* gaseous SnBr2I, name: dibromoiodotin: ωB97M-V without VV10//ωB97X-D3(BJ) permanent dipole moment 1.60 D
* isolated Be⁰–Mg⁰ atom pair, lowest electronic state located, positive if the negative end points away from Mg: scalar-relativistic r2SCAN net electric dipole at a pair distance of 1.2 Å 1.58 D, net electric dipole at a pair distance of 1.3 Å 1.62 D, net electric dipole at a pair distance of 1.4 Å 1.73 D, net electric dipole at a pair distance of 1.5 Å 1.89 D, net electric dipole at a pair distance of 1.6 Å 1.34 D, net electric dipole at a pair distance of 1.8 Å 1.46 D
* isolated Li⁰–Kr⁰ atom pair, lowest electronic state located, positive if the negative end points away from Kr: scalar-relativistic r2SCAN net electric dipole at a pair distance of 0.1 Å 1.20 D, net electric dipole at a pair distance of 0.125 Å 0.74 D, net electric dipole at a pair distance of 0.15 Å 0.51 D, net electric dipole at a pair distance of 0.2 Å 0.45 D, net electric dipole at a pair distance of 0.25 Å 0.66 D, net electric dipole at a pair distance of 0.3 Å 0.83 D
* an isolated pair of neutral O and Os atoms, lowest electronic state found, positive if the Os end is positive: scalar-relativistic r2SCAN net electric dipole at a pair distance of 0.5 Å -1.83 D, net electric dipole at a pair distance of 0.6 Å -2.88 D, net electric dipole at a pair distance of 0.7 Å -6.14 D, net electric dipole at a pair distance of 0.8 Å -5.24 D, net electric dipole at a pair distance of 0.9 Å -4.25 D, net electric dipole at a pair distance of 1 Å -3.17 D
* gaseous GaH3(NH3): PBE0-D3(BJ) permanent dipole moment 4.90 D, ε_HOMO -7.50 eV, calculated E_gap (HOMO-LUMO) 6.61 eV, zero point energy 154.6 kJ mol⁻¹, S°(298 K) 283 J/(mol K), harmonic ν̃ of the most intense IR band 1918 cm^-1
* gaseous ZnF(acac), name: (acetylacetonato)fluorozinc: ωB97M-V without VV10//ωB97X-D3(BJ) permanent dipole moment 6.21 D
* gaseous iPr, name: isopropyl radical: ωB97M-V without VV10//ωB97X-D3(BJ) permanent dipole moment 0.22 D
* gaseous HfCl3I: ωB97X-D3(BJ) total dipole moment 0.43 D
* isolated K⁰–Kr⁰ atom pair, lowest electronic state located, positive if the negative end points away from Kr: scalar-relativistic r2SCAN net electric dipole at a pair distance of 0.25 Å 1.00 D, net electric dipole at a pair distance of 0.3 Å 0.88 D, net electric dipole at a pair distance of 0.35 Å 0.58 D, net electric dipole at a pair distance of 0.4 Å 0.97 D, net electric dipole at a pair distance of 0.45 Å -0.54 D, net electric dipole at a pair distance of 0.5 Å -0.63 D
* isolated Cr⁰–Pt⁰ atom pair, lowest electronic state located, positive if the negative end points away from Pt: scalar-relativistic r2SCAN net electric dipole at a pair distance of 0.3 Å 1.07 D, net electric dipole at a pair distance of 0.35 Å 0.87 D, net electric dipole at a pair distance of 0.4 Å -1.94 D, net electric dipole at a pair distance of 0.45 Å -1.53 D, net electric dipole at a pair distance of 0.5 Å -1.14 D, net electric dipole at a pair distance of 0.6 Å -2.17 D
* an isolated pair of neutral Ca and Ti atoms, lowest electronic state found, positive if the Ti end is positive: scalar-relativistic r2SCAN net electric dipole at a pair distance of 0.5 Å 1.25 D, net electric dipole at a pair distance of 0.6 Å 1.19 D, net electric dipole at a pair distance of 0.7 Å 1.11 D, net electric dipole at a pair distance of 0.8 Å 0.81 D, net electric dipole at a pair distance of 0.9 Å 0.73 D, net electric dipole at a pair distance of 1 Å 0.29 D
* gaseous SiHCl2OOH: ωB97X-D3(BJ) total dipole moment 1.23 D
* gaseous Ir(C2H4)2, name: bis(ethylene)iridium: ωB97M-V without VV10//ωB97X-D3(BJ) permanent dipole moment 0.00 D
* gaseous AsH2(NH2), name: aminoarsine: ωB97M-V without VV10//ωB97X-D3(BJ) permanent dipole moment 1.17 D
* gaseous Ru(CO)2(PMe3), name: dicarbonyl(trimethylphosphine)ruthenium: ωB97M-V without VV10//ωB97X-D3(BJ) permanent dipole moment 6.29 D
* gaseous GeCl3OCHO: ωB97X-D3(BJ) total dipole moment 1.50 D
* gaseous AuMe(PEt3): PBE0-D3(BJ) permanent dipole moment 5.80 D, ε_HOMO -6.15 eV, calculated E_gap (HOMO-LUMO) 5.80 eV, zero point energy 620.1 kJ mol⁻¹, S°(298 K) 516 J/(mol K), harmonic ν̃ of the most intense IR band 3131 cm^-1
* gaseous Hf(CH3O)3(CH3): ωB97X-D3(BJ) total dipole moment 1.91 D
* gaseous Mo(C2HF2N)(CO)5 (C2HF2N has SMILES [C-]#[N+]C(F)F), from the crystal with space group P-1, 2 formula units per primitive cell, hypothetical packing copied from the Cr analogue: rev-vdW-DF2 permanent dipole moment 2.15 D, d_avg(Mo–C) 2.057 Å
* gaseous Al(CH3)3: PBE0-D3(BJ) total dipole moment 0.00 D, ε_HOMO -7.54 eV, calculated ΔE_HOMO-LUMO 7.11 eV, zero-point vibration energy 277.1 kJ mol⁻¹, S°(298 K) 362 J/(mol K)
* gaseous InH2(NMe2): PBE0-D3(BJ) permanent dipole moment 0.08 D, ε_HOMO -5.96 eV, calculated E_gap (HOMO-LUMO) 4.72 eV, zero point energy 245.0 kJ mol⁻¹, S°(298 K) 339 J/(mol K), harmonic ν̃ of the most intense IR band 1846 cm^-1
* gaseous AgEt: PBE0-D3(BJ) permanent dipole moment 1.59 D, ε_HOMO -5.89 eV, calculated E_gap (HOMO-LUMO) 4.08 eV, zero point energy 167.7 kJ mol⁻¹, S°(298 K) 296 J/(mol K), harmonic ν̃ of the most intense IR band 1138 cm^-1
* gaseous TeMe(vinyl): PBE0-D3(BJ) permanent dipole moment 0.97 D, ε_HOMO -5.76 eV, calculated E_gap (HOMO-LUMO) 5.10 eV, zero point energy 206.5 kJ mol⁻¹, S°(298 K) 332 J/(mol K), harmonic ν̃ of the most intense IR band 1649 cm^-1
* gaseous AlCl2(NC4H8), NC4H8: pyrrolidino: PBE0-D3(BJ) permanent dipole moment 2.56 D, ε_HOMO -6.85 eV, calculated E_gap (HOMO-LUMO) 6.00 eV, zero point energy 323.6 kJ mol⁻¹, S°(298 K) 407 J/(mol K), harmonic ν̃ of the most intense IR band 611 cm^-1